DFT results

| Crystal | Space group | Case | Theory | Isotropic ¹⁷O hyperfine coupling a [MHz] | Axial ¹⁷O hyperfine coupling b (A∥ = a + 2b) [MHz] | Quadrupole coupling eQVzz/h of ¹⁷O [MHz] | Field-gradient asymmetry η | Net spin on the atom (in its Voronoi cell) [electrons] | Net s spin on the atom (in its PAW sphere) [electrons] |
|---|---|---|---|---|---|---|---|---|---|
| alpha-Al2O3 | R-3c | C on O's site next to Mg on Al's site, charge 0, spin 1/2, about C1 symmetry, nucleus: O with 4 Al at 1.83 to 1.98 Å, 2.5 Å from the atom with the most spin | HSE06 | -23.6 | -9.74 | 2.61 | 0.30 | 0.056 | 0.003 |